Computed values

Within r2SCAN+rVV10, ZnMn4S5 (I-4) is found to have a V/N of 20.7 Å3/atom.